Simulation summary

formula; case; functional; remark; adhesion energy of WSi2 on NiSi2 [J m⁻²]
the Si-terminated fluorite NiSi2(111) / C11b WSi2(110) junction; listed from the bottom up, matched at 4:3 surface cells, strained by up to 1.6%, close-packed rows parallel; RPBE; "the same calculation in r2SCAN missed its lab check; an idealized interface"; 1.82